compound  symmetry  method  remark  result  experiment
Sc2As  P4/nmm  r2SCAN meta-GGA  the magnetic order is undecided  largest local moment 0.27 μ_B; spontaneous magnetization 0.06 T; magnitude of the spin polarisation of the Fermi-level density of states 13 %; energy of the lowest non-ferromagnetic order relative to the ferromagnetic state 1 meV per magnetic atom  -
Ca3FeAlSi3O12  Ia-3  r2SCAN+U  -  largest local moment 4.05 μ_B; spontaneous magnetization 0.00 T; energy of the lowest non-ferromagnetic order relative to the ferromagnetic state -5 meV per magnetic atom  -
NaV2O4  Pmmn  r2SCAN+U  the magnetic order is undecided  largest local moment 1.37 μ_B; spontaneous magnetization 0.42 T; energy of the lowest non-ferromagnetic order relative to the ferromagnetic state 0.0 meV per magnetic atom  -
MnNi  No. 141  r2SCAN meta-GGA  -  largest local moment 3.56 μ_B; spontaneous magnetization 0.00 T; magnitude of the spin polarisation of the Fermi-level density of states 0.00 %; energy of the lowest non-ferromagnetic order relative to the ferromagnetic state -188 meV per magnetic atom  -
Ca43Sc6Al17  No. 1  r2SCAN meta-GGA  -  largest local moment 0.45 μ_B; spontaneous magnetization 0.00 T; magnitude of the spin polarisation of the Fermi-level density of states 0.00 %; energy of the lowest non-ferromagnetic order relative to the ferromagnetic state -10 meV per magnetic atom  -
Ra3Cl  P6322  r2SCAN meta-GGA  -  largest local moment 0.06 μ_B; spontaneous magnetization 0.05 T; magnitude of the spin polarisation of the Fermi-level density of states 41 %  -
Cr7IrNb8O32  No. 2  r2SCAN+U  the magnetic order is undecided  largest local moment 2.43 μ_B; spontaneous magnetization 0.07 T; energy of the lowest non-ferromagnetic order relative to the ferromagnetic state -6 meV per magnetic atom  -
ZnNiP2S6  No. 14  r2SCAN+rVV10  -  largest local moment 1.43 μ_B; spontaneous magnetization 0.00 T; energy of the lowest non-ferromagnetic order relative to the ferromagnetic state -9 meV per magnetic atom  -
Be11GeSe12  P-31m  r2SCAN meta-GGA  the magnetic order is undecided  largest local moment 0.11 μ_B; spontaneous magnetization 0.02 T; magnitude of the spin polarisation of the Fermi-level density of states 12 %  -
ZnFe7O12  P-1  r2SCAN+U  -  largest local moment 3.89 μ_B; spontaneous magnetization 0.23 T; energy of the lowest non-ferromagnetic order relative to the ferromagnetic state -198.7 meV per magnetic atom  -
Li2FeAlO4  No. 20  r2SCAN+U  -  largest local moment 3.80 μ_B; spontaneous magnetization 0.00 T; energy of the lowest non-ferromagnetic order relative to the ferromagnetic state -5 meV per magnetic atom  -
Gd10Lu3Sc3O24  No. 2  r2SCAN meta-GGA  -  largest local moment 6.84 μ_B; spontaneous magnetization 0.00 T; energy of the lowest non-ferromagnetic order relative to the ferromagnetic state -4 meV per magnetic atom  -
CrAs (chromium arsenide)  No. 194  r2SCAN+rVV10  -  largest local moment 2.80 μ_B; spontaneous magnetization 0.00 T; magnitude of the spin polarisation of the Fermi-level density of states 0.00 %; energy of the lowest non-ferromagnetic order relative to the ferromagnetic state -33 meV per magnetic atom  CrAs (MnP type, Pnma): ordered moment 1.7 μB (for Cr, double helical order); CrAs (zincblende, F-43m): saturation magnetisation 0.704 T
Ni27Os2O30  P-1  r2SCAN+U  -  largest local moment 1.66 μ_B; spontaneous magnetization 0.04 T; energy of the lowest non-ferromagnetic order relative to the ferromagnetic state -90 meV per magnetic atom  -
NiSc6S6  No. 148  r2SCAN meta-GGA  the magnetic order is undecided  largest local moment 0.15 μ_B; spontaneous magnetization 0.09 T; magnitude of the spin polarisation of the Fermi-level density of states 84 %  -
CaMnGeO4  P21/c  r2SCAN+U  -  largest local moment 4.27 μ_B; spontaneous magnetization 0.00 T; energy of the lowest non-ferromagnetic order relative to the ferromagnetic state -6 meV per magnetic atom  -